DFT results

* rhombohedral AgBi₂SbS₆ (No. 146): r2SCAN+rVV10 hole effective mass in the ab plane 0.84 mₑ, c-axis hole effective mass 1.9 mₑ
* rhombohedral Tl₃Bi₃US₈ (No. 166): r2SCAN+rVV10 hole effective mass in the ab plane 31 mₑ
* orthorhombic BaRu₂O₆ (No. 55): DFT-r2SCAN c-axis hole effective mass 1.6 mₑ, hole eff. mass (a direction) 2.6 mₑ, m_h* along b 2.6 mₑ
* Rb2Rh(CO3)2 (C2/m): DFT-r2SCAN m_h* along b 2.7 mₑ
* rhombohedral MgPdF₆ (No. 148): DFT-r2SCAN hole effective mass in the ab plane 5.0 mₑ, c-axis hole effective mass 3.6 mₑ
* monoclinic CsKRuO₄ (No. 11): DFT-r2SCAN m_h* along b 47 mₑ, m_h* at 5° from [101] 48 mₑ
* RbCuTe (P-6m2): r2SCAN+rVV10 hole effective mass in the ab plane 0.29 mₑ, c-axis hole effective mass 7.6 mₑ
* LiYCdBr6 (P-31c): r2SCAN+rVV10 hole effective mass in the ab plane 7.7 mₑ, c-axis hole effective mass 1.0 mₑ
* tetragonal CaThV₂O₈ (No. 119): DFT-r2SCAN hole effective mass in the ab plane 3.4 mₑ, c-axis hole effective mass 5.6 mₑ
* tetragonal C₈H₂₄Ge₄MnN₂S₁₀ (No. 82): r2SCAN+rVV10 hole effective mass in the ab plane 9.2 mₑ
* monoclinic C₄H₆N₆O₃ (No. 15): r2SCAN+rVV10 m_h* (16° from a) 2.6 mₑ, m_h* along b 10 mₑ, valence-band hole effective mass at an angle of 16° to the reciprocal axis c* 36 mₑ
* tetragonal ZrO₂ (No. 125): DFT-r2SCAN hole effective mass in the ab plane 2.5 mₑ, c-axis hole effective mass 2.6 mₑ